DFT results

| compound | symmetry | system | theory | shortest Zn–O bond length at peak stress among bonds present in the unstrained crystal [Å] | maximum Zn–O bond length at peak stress (bonds as defined in the unstrained crystal) [Å] |
|---|---|---|---|---|---|
| ZnO | P63mc | wurtzite structure, under a constant hydrostatic tension of 2 GPa, in tension along [2-1-10], other stresses relaxed, stress and strain counted from the hydrostatic state | r²SCAN | 2 | 2.06 |